Computed values

compound & symmetry & system & theory & remark & highest phonon wavenumber at q = 0 (without LO–TO splitting) [cm^-1] \\
\hline
SnAuAg$_4$ & C2 & -1.2% strain applied along the [001] axis & r2SCAN & without LO-TO splitting & 155 \\
AuAl & Pnma & - & r2SCAN & without LO-TO splitting & 333 \\
Sn$_2$Mg$_2$Sr & I4/mmm & uniaxially strained by +2.4% along [110], zero transverse strain & MACE-MPA-0 (machine-learned potential) & without LO-TO splitting & 218 \\
V$_2$MoS$_6$ & R-3 & - & vdW-DF & without LO-TO splitting & 397 \\
GdTeSe$_2$O & P4/nmm & strained +3.6% in shear between [100] and [001] & PET-OMat-S (machine-learned potential) & without LO-TO splitting & 435 \\
ZnCd$_3$Se$_3$Te & Pm & (010) plane strained biaxially by -2.4% & PET-MAD-S 1.6 (machine-learned potential) & without LO-TO splitting & 218 \\
SrNaSb & F-43m & - & PET-MAD-S 1.6 (machine-learned potential) & without LO-TO splitting & 145 \\
delta-AuSn & P63/mmc & - & HSE06 & without LO-TO splitting & 154 \\
triiron tetraselenide & Fd-3m & P = 5 GPa & PBEsol & doubtful; without LO-TO splitting & 348 \\
CdZn3O4 & P3m1 & - & PBEsol & without LO-TO splitting & 565 \\
La$_2$SeF$_2$Cl$_2$ & R-3m & +1.2% strain applied along the [1-100] axis & r²SCAN+D3(BJ) & without LO-TO splitting & 321 \\
TaMoSe$_4$ & P-6m2 & same cell size and shape as MoVSe$_4$ & r²SCAN+D3(BJ) & without LO-TO splitting & 351 \\